DFT results

zircon-type LuVO4 (I41/amd), (100) surface, slab: large | the study of adsorption in HSE06 (starting from r²SCAN's structures) | adsorption energy of OH by HSE06: 2.38 eV
Cu2Al2TeS3 (C2, No. 5) | r²SCAN | calculated least direct gap: 1.62 eV
MoSeS (P3m1) | r²SCAN+rVV10 | energy of formation: -0.87 eV per atom
Rb2WSe4 (rubidium tetraselenotungstate) (Pnma, No. 62) | HSE06 | net moment: 0.00 μB per atom
K3SbO (P3m1, No. 156), (0001) slab | r²SCAN+rVV10 (remark: perhaps lowered by a distortion) | surface energy: 0.25 J/m²
Ni-Tl-Pb-Bi compound Ni4TlPb4Bi8 (Pm, No. 6) | r²SCAN | adsorption energy of H by r2SCAN: 0.49 eV
sodium lutetium bismuth telluride (Na3LuBi2Te6) (C2/m, No. 12) | r²SCAN+rVV10 | density: 6.25 g/cm³ | energy above competing phases: 4 meV/atom | cohesive energy: 3.26 eV/atom
Mn2O3 (Pbcn) | r²SCAN | shear modulus: 77 GPa | Young's modulus: 203 GPa
lead thorium oxide (PbTh3O8) (I-43m, No. 217) | r²SCAN | volume: 14.4 Å³ per atom
barium niobium oxide (Ba2Nb2O7) (Pnma, No. 62) | r²SCAN+rVV10 | net moment: 0.00 μB per atom
Mn5GeB2 (I4/mcm, No. 140) | r²SCAN | volume: 10.7 Å³ per atom
beryllium gallium aluminum oxide (BeGaAlO4) (Pnma, No. 62) | HSE06 | calculated band gap: 6.51 eV
Pb2ZnSeF4 (Pmn21, No. 31) | HSE06 | calculated band gap: 3.15 eV
Sr-Al compound SrAl3 (Cmcm, No. 63), (1 1 0) slab | r²SCAN | surface energy: 0.80 J/m²
silver molybdenum sulfide (Ag2Mo4S9) (P21, No. 4) | HSE06+D3 | calculated least direct gap: 1.69 eV | density: 5.49 g/cm³ | energy above competing phases: 51 meV/atom
titanium tungsten carbide (Ti3WC4) (C2/m, No. 12) | r²SCAN | volume: 10.1 Å³ per atom
LaNb3O9 (Pna21), (100) surface | PBEsol | surface energy: 0.88 J/m²
Sr2Al(PO4)(OH)4 (I-4, No. 82) | HSE06 | calculated least direct gap: 6.89 eV
tantalum nickel phosphide (TaNi7P2) (I4/mmm, No. 139), (0 0 1) slab | RPBE | adsorption energy of H by RPBE: -0.52 eV | adsorption energy of S by RPBE: -1.61 eV | adsorption energy of H less that of S by RPBE: 1.09 eV
Pd2GeSb (P21/m, No. 11) | r²SCAN | bulk modulus: 113 GPa
theta-copper dialuminide (I4/mcm, No. 140) | PBEsol | calculated band gap: 0.00 eV [measured: band gap 0 eV (Al2Cu type, a metal, no gap)]
Fe2Si4O11 (P-1, No. 2) | r²SCAN+U+rVV10 | density: 2.86 g/cm³ | energy above competing phases: 84 meV/atom
CsCl-type RhBe | r²SCAN | energy of formation: -0.63 eV per atom
2H-molybdenum disulfide (P63/mmc, No. 194) | HSE06 | calculated band gap: 1.42 eV
LaNi2SbP (P4/nmm, No. 129), (1 1 1) slab, NSP calculation | r²SCAN | surface energy: 1.11 J/m²
CdSiN2 (Pna21, No. 33), (2 1 0) slab | r²SCAN+rVV10 (remark: may be polar) | surface energy: 2.12 J/m²
LaW2SbO9 (C2/c, No. 15), F_O | the study of a defect in HSE06 (on r²SCAN's structures) | dopant donor level below the conduction-band bottom, by HSE06: 1.38 eV | defect's acceptor level by HSE06, above the valence-band top: 3.52 eV | defect's deepest level by HSE06, from the nearer band edge: 1.38 eV
Rb2Sr2GeNb2O10 (I4/mmm, No. 139) | r²SCAN | shear modulus: 57 GPa | Young's modulus: 143 GPa
SrPd2As2 (I4/mmm) | PBEsol | bulk modulus: 93 GPa
Bi12MoSb11Te35S (P1, No. 1) | r²SCAN+rVV10 | volume: 33.5 Å³ per atom
La2YTaO5Se2 (Cmcm), (010) surface | r²SCAN | surface energy: 0.28 J/m²
Cs-Li-Sn compound CsLiSn2 (P63/mmc, No. 194) | r²SCAN+rVV10 | net moment: 0.00 μB per atom